{"formula": "trigonal SrMg5Sb4 (strontium magnesium antimonide)", "sg": "No. 164", "case": "(0001) surface", "xc": "r2SCAN+rVV10", "surface energy [J m⁻²]": 0.48}
{"formula": "hexagonal Y3CuGeSe7", "sg": "No. 173", "xc": "r²SCAN", "ρ_calc [g/cm^3]": 5.63, "E_hull (compound itself excluded from the hull) [meV/atom]": 11, "E_coh [eV/atom]": 4.64, "lab value": "density 5.773 g/cm³ (hexagonal, calculated from X-ray cell)"}